{"compound": "Sb-doped ZnO (P63mc, 1.39% of Zn sites substituted, 5.9×10²⁰ cm⁻³)", "system": "ordered neutral dopants, r2SCAN lattice parameters of the pristine host, site symmetry 3m, spin-orbit coupling neglected", "method": "DFT-r2SCAN", "remark": "not checked against measurements", "calculated undoped host band gap [eV]": 1.232}